We ran SevenNet-l3i5 (machine-learned potential) on Ca3Pt4Ga2 (C2/m) and found that its bulk modulus is 79 GPa. We ran r2SCAN meta-GGA on Pt2BiSbAs2 (P2_1) and found that its formation energy is -0.5 eV/atom. We ran GGA-PBEsol on a slab model of the (010) surface of VCr (thickness ≈ 10 Å, indexed as {110} in the underlying cubic cell) and found that its work function is 4.9 eV. When MoIrSi (Pnma) is calculated with GGA-PBEsol, the density of states within about 0.4 eV of the Fermi level is 0.711 states/eV per atom. We ran r²SCAN+D3(BJ) on a sheet of GaAlSeS (P3m1) (4 layers) (remark: doubtful) and found that its ionization potential is 3.9 eV. When TiRhP (F-43m) is calculated with HSE06 hybrid DFT, the shear modulus (Hill average) is 70.08 GPa, the Young's modulus (Hill average) is 187.8 GPa, the elastic constant C11 is 255.6 GPa, the elastic constant C12 is 166.2 GPa, the elastic constant C44 is 94.79 GPa and the Poisson's ratio (Hill average) is 0.340. We ran GGA-PBEsol on the point defect Cu_i× in Ca2CuZn4Ge3 (P-4m2) (calculated in a cell of 30 atoms) and found that its density of states within about 0.4 eV of the Fermi level is 0.243 states/eV per atom. When AgAuAl2O4(11-20) surface (P-6m2) (4.3 Å thick) is calculated with HSE06 hybrid DFT, the calculated band gap is 1.8 eV. When the point defect V_Mg× (next to 2 In and 10 Mg) in Mg7In (C2/m) (32-atom host supercell, In-rich regime) is calculated with mBEEF (remark: doubtful: it includes the strain energy of another functional's geometry), the formation energy is 0.8 eV. We ran GAM on ordered ZnS0.2Se0.6Te0.2(11-20) surface (R3m) (4.0 Å thick) and found that its ionization potential is 5.7 eV. When Ti3MoRh (Cmcm) is calculated with r2SCAN meta-GGA, the density of states within about 0.2 eV of the Fermi level is 0.951 states/eV per atom. When ZrCuSi2 (P4/nmm) is calculated with GGA-PBEsol, the density of states within about 0.2 eV of the Fermi level is 0.428 states/eV per atom.